## TaPt12In3 in #123, Ge(In) (site 1 of 2), 1 of 6 replaced
MACE-MPA-0 (machine-learned potential) results
substitution energy: 0.5 eV

## SrLuCuSe3 in #63, Te(Se) (5-fold site), 1 of 18 replaced
HSE results
substitution energy: 0.8 eV